Simulation summary

According to HSE, Ba6Ge3PbSn2 in #5 has a formation energy from the elements of -0.69 eV per atom.
At the GGA-PBEsol level, SSb4Se3Te4 in #1 shows a formation energy from the elements of -0.12 eV per atom.
At the GGA-PBEsol level, Zr3HfCu2 in P4/mmm shows a formation energy from the elements of -0.09 eV per atom.
According to PBEsol+D3(BJ), ordered ZnS0.8Te0.2 in #119 (remark: doubtful: it includes the strain energy of another functional's geometry) has a formation energy from the elements of -0.62 eV per atom.
According to r²SCAN, Pb3HgTe4 in Cmmm has a formation energy from the elements of -0.36 eV per atom.
According to GGA-PBEsol, AlPtZn2 in #123 has a formation energy from the elements of -0.43 eV per atom.
According to HSE, MoPt2Au in P4/mmm has a formation energy from the elements of -0.25 eV per atom.
At the r2SCAN+SOC level, PtCu2Al4 in Cmmm shows a formation energy from the elements of -0.50 eV per atom.
At the GGA-PBEsol level, BiGaAlAs3 in C2221 shows a formation energy from the elements of -0.07 eV per atom.
At the PET-OMat-S (machine-learned potential) level, AuCV2 in #166 shows a formation energy from the elements of -0.41 eV per atom.
At the HSE level, Sc3N in P63/mcm (remark: doubtful: it includes the strain energy of another functional's geometry) shows a formation energy from the elements of -0.94 eV per atom.
At the RPA@r2SCAN level, CdCl2H2MgO2 in #156 shows a formation energy from the elements of -1.63 eV per atom.
According to HSE, FeMnNi4Pt3 in #44 (remark: doubtful) has a formation energy from the elements of -0.41 eV per atom.
According to RPA@r2SCAN, Sr2ScSbO6 in I4/m has a formation energy from the elements of -3.00 eV per atom.
According to MS-PBEl, ScTiY in #107 has a formation energy from the elements of 0.19 eV per atom.
At the r²SCAN level, HfNY2 in #71 shows a formation energy from the elements of -0.94 eV per atom.
At the GGA-PBEsol level, Al2AsB3N4 in #44 shows a formation energy from the elements of -0.68 eV per atom.
According to GGA-PBEsol, KSnAlF6 in P1 has a formation energy from the elements of -2.98 eV per atom.
At the PET-MAD-S 1.6 (machine-learned potential) level, Pt3Sn2Sr in #191 shows a formation energy from the elements of -0.69 eV per atom.
At the GGA-PBEsol level, hafnium(IV) nitride (Hf3N4) in #12 shows a formation energy from the elements of -1.74 eV per atom.
According to PET-OMAD-S (machine-learned potential), BrCa2P in #166 has a formation energy from the elements of -1.64 eV per atom.
According to mBEEF, Al3CoPt2Ti3 in #189 has a formation energy from the elements of -0.89 eV per atom.
According to r²SCAN, CuAuTe2 in P3m1 has a formation energy from the elements of 0.00 eV per atom.
According to GGA-PBEsol, Ba2Ca7Mg2Sr in #107 has a formation energy from the elements of 0.00 eV per atom.